Calculated properties

Compound	System	Method	Remark	Result
the reaction Si2Cl6* → SiCl2SiCl3* + Cl* on Co/Si-terminated CoSi(100) precovered with 20.5 Co per nm²	1.17 nm² cell	harmonic transition-state theory on r2SCAN+rVV10//rev-vdW-DF2	the same calculation in rev-vdW-DF2 missed its lab check on clean surfaces' barriers; the energy of spin polarization is rev-vdW-DF2's; the slab's lower magnetic state isn't used; may be too fast, as any rise to the separated fragments isn't counted; further bonds break past the saddle	log10 of the reactive sticking coefficient at 300 °C 0.0
HCHO* → HCO* + H* on acac-precovered Ir(111) (3.1 acac/nm²)	1.61 nm² cell, acac: acetylacetonate	harmonic transition-state theory on rev-vdW-DF2	this method missed its lab check on clean surfaces' barriers; the layer has a lower arrangement that the search missed; the layer rearranges into a higher form than its reference, and a lower one may exist; the search may have missed a lower arrangement of the layer; any barrier to entering the layer is left out; the saddle is mainly another motion than the bond's breaking	log10 of the reactive sticking probability at 300 °C, assuming no blocking by the layer 0.0
the reaction Rh(CH2CHCH2)(CO)2* → Rh(CH2CHCH)(CO)2* + H* on Al/Rh-terminated RhAl(110) precovered with 15.8 Rh per nm²	1.01 nm² cell	harmonic transition-state theory on rev-vdW-DF2	this method missed its lab check on clean surfaces' barriers; may be too fast, as any rise to the separated fragments isn't counted	log10 of the reactive sticking coefficient at 300 °C 0.0
the reaction SiH3N(CH3)2* → N(CH3)2* + SiH3* on Ru/Si-terminated CsCl-type RuSi(110) precovered with 12.3 F per nm²	0.97 nm² cell	harmonic transition-state theory on RPBE//rev-vdW-DF2	the layer has a lower arrangement that the search missed; the surface itself rearranges; counts from the reactant's rearranged layer; the top may be too high, as its layer is in a higher form than the reactant's; may include a further rebuilding of the surface; only an estimate, as no saddle converged; may be too fast, as any rise to the separated fragments isn't counted	log10 of the reactive sticking probability at 300 °C, assuming no blocking by the layer -66.5
the reaction NiCp(NO)* → Ni(cyclo[CCHCHCHCH])(NO)* + H* on Ni/Si-terminated NiSi(111) precovered with 2.6 Si per nm²	1.16 nm² cell	harmonic transition-state theory on r2SCAN+rVV10//rev-vdW-DF2	the same calculation in rev-vdW-DF2 missed its lab check on clean surfaces' barriers; may be too fast, as any rise to the separated fragments isn't counted	log10 of the reactive sticking coefficient at 300 °C 0.0
reaction Pt(CH2CHCH2)2* → Pt(CH2CHCH2)(CH2CHCH)* + H* on Si-terminated PtSi(011) (axes b < a < c) precovered with 17.7 Pt per nm²	surface cell area 1.58 nm²	harmonic transition-state theory on RPBE//rev-vdW-DF2	DFT didn't follow the whole path; may be too fast, as any rise to the separated fragments isn't counted	log10 of the reactive sticking coefficient at 300 °C -3.5
decomposition of surface-bound RuOF4 to surface-bound RuOF3 and F on Ru(0001) with 4.9 coadsorbed C2H5 per nm²	surface cell area 1.02 nm²	harmonic transition-state theory on rev-vdW-DF2	this method missed its lab check on clean surfaces' barriers; the layer has a lower arrangement that the search missed; the layer rearranges into a higher form than its reference, and a lower one may exist; the search may have missed a lower arrangement of the layer; the barrier may be far too high, as the top wasn't joined to the reactant; any barrier to entering the layer is left out; no saddle, as the path falls straight to the products; may be too fast, as any rise to the separated fragments isn't counted	log10 of the reactive sticking probability at 300 °C, assuming no blocking by the layer 0.0
reaction AlH3(N(CH3)3)* → AlH2(N(CH3)3)* + H* on Al/Sc-terminated Al3Sc(111) precovered with 2.5 (MeCp) per nm²	surface cell area 2.03 nm²	harmonic transition-state theory on RPBE//rev-vdW-DF2	the surface itself rearranges; may include a further rebuilding of the surface; may be too fast, as any rise to the separated fragments isn't counted	log10 of the reactive sticking probability at 300 °C, assuming no blocking by the layer -13.8
the reaction MoOCl3* → MoCl3* + O* on Mo(110) precovered with 7.1 CH3 per nm²	1.12 nm² cell	harmonic transition-state theory on r2SCAN+rVV10//rev-vdW-DF2	the same calculation in rev-vdW-DF2 missed its lab check on clean surfaces' barriers; the saddle has no imaginary mode on a rigid slab; the layer rearranges into a higher form than its reference, and a lower one may exist; may be too fast, as any rise to the separated fragments isn't counted; further bonds break past the saddle	log10 of the reactive sticking probability at 300 °C, assuming no blocking by the layer 0.0
dissociation of adsorbed HCOOH into COOH* and H* on Rh(111) bearing 1.3 hexafluoroacetylacetonate per nm²	1.57 nm² cell, hfac: hexafluoroacetylacetonate	harmonic transition-state theory on rev-vdW-DF2	this method missed its lab check on clean surfaces' barriers; any barrier to entering the layer is left out	log10 of the reactive sticking probability at 300 °C, assuming no blocking by the layer -0.6
H loss from SiH3N(CH3)2* to give SiH2N(CH3)2* and H* on the Si-terminated (10-12) facet of TaSi2 already carrying 7.9 Cl adatoms per nm²	surface cell area 1.53 nm²	harmonic transition-state theory on RPBE//rev-vdW-DF2	the layer has a lower arrangement that the search missed; the surface itself rearranges; the layer rearranges into a higher form than its reference, and a lower one may exist; may include a further rebuilding of the surface; any barrier to entering the layer is left out; may be too fast, as any rise to the separated fragments isn't counted	log10 of the reactive sticking probability at 300 °C, assuming no blocking by the layer -18.2
the reaction Ru(dmbd)(CO)3* → Ru(dmbd)(CO)2* + CO* on Al-terminated RuAl(100) precovered with 22.3 Ru per nm²	1.61 nm² cell, dmbd: 2,3-dimethylbutadiene	harmonic transition-state theory on r2SCAN+rVV10//rev-vdW-DF2	the same calculation in rev-vdW-DF2 missed its lab check on clean surfaces' barriers; may include the slab's own magnetism; the search may have missed a lower arrangement of the layer; may be too fast, as any rise to the separated fragments isn't counted	log10 of the reactive sticking coefficient at 300 °C 0.0
the reaction CoCp(CO)2* → Co(cyclo[CCHCHCHCH])(CO)2* + H* on Si-terminated CoSi2(111) precovered with 6.1 Co per nm²	1.49 nm² cell	harmonic transition-state theory on r2SCAN+rVV10//rev-vdW-DF2	the same calculation in rev-vdW-DF2 missed its lab check on clean surfaces' barriers; may include the slab's own magnetism; may be too fast, as any rise to the separated fragments isn't counted	log10 of the reactive sticking coefficient at 300 °C 0.0
reaction Mo((CH3)3CN)2(N(CH3)2)2* → Mo((CH3)3CN)(N(CH3)2)2* + (CH3)3CN* on Si-terminated tetragonal MoSi2(112) precovered with 4.8 H per nm²	surface cell area 1.65 nm²	harmonic transition-state theory on RPBE//rev-vdW-DF2	may be too fast, as any rise to the separated fragments isn't counted	log10 of the reactive sticking probability at 300 °C, assuming no blocking by the layer -32.7
the reaction Si3H8* → SiH3SiH2SiH2* + H* on Si-terminated C54-TiSi2(111) precovered with 3.9 (Cp) per nm²	1.82 nm² cell	harmonic transition-state theory on RPBE//rev-vdW-DF2	the layer has a lower arrangement that the search missed; the barrier may be too high, as the path starts above the reactants' lowest state; the barrier may be too low, as DFT didn't follow the whole path	log10 of the reactive sticking probability at 300 °C, assuming no blocking by the layer -31.5
the reaction MoO2Br2* → MoOBr2* + O* on Si-terminated Mo3Si(110) precovered with 14.8 H per nm²	1.35 nm² cell	harmonic transition-state theory on r2SCAN+rVV10//rev-vdW-DF2	the same calculation in rev-vdW-DF2 missed its lab check on clean surfaces' barriers; the barrier may be too high, as the path starts above the reactants' lowest state; the layer rearranges into a higher form than its reference, and a lower one may exist; may be too fast, as any rise to the separated fragments isn't counted	log10 of the reactive sticking probability at 300 °C, assuming no blocking by the layer 0.0